{"formula": "C54 TiSi2(001) with one adsorbed Cl atom per cell", "case": "157 Å² surface cell, with a the shortest axis and c the longest", "xc": "r2SCAN", "remark": "the bare face reconstructs in this cell", "mean Ti-Cl bond length between added atoms and the substrate [Å]": 2.28}